β-Si3N4(0001) functionalized with NH2 at 6.0/nm² and NH at 6.0/nm², band of the C-H stretch of CH3 bonded to N (one mode per cell) at the reacting site before the step N-Hf(NH2)(NEtMe)2* + NH3 → N-Hf(NH2)2(NEtMe)* + HNEtMe (earlier: Hf(NEtMe)4 binds at N-H and loses NEtMe as HNEtMe, then NH3 replaces the grafted group's NEtMe with NH2, releasing HNEtMe), 1.5 nm² supercell / rev-vdW-DF2 (remark: such values missed their lab check in r2SCAN+rVV10) / harmonic wavenumber 2997 cm-1
HfO2(-111) (monoclinic, hydroxylated, terminal OH 2.3/nm², bridging OH 2.3/nm²), band of the bend of OH bonded to three Hf (mixed with the antisymmetric Mo-O stretch of O bonded to Hf and Mo; motion of the slab's own bonds; the lower in wavenumber of 2 such; one mode per cell) at the reacting site after the step O-H* + O-MoO2Cl* → (O)2MoO2* + HCl (earlier: MoO2Cl2 binds at O-H and loses Cl as HCl), 1.3 nm² supercell / r2SCAN+rVV10 (remark: such values missed their lab check in r2SCAN+rVV10; other bonds also changed, which the equation doesn't show; the product may have lower forms; less sure, as it couples to atoms that were held) / harmonic wavenumber 648 cm-1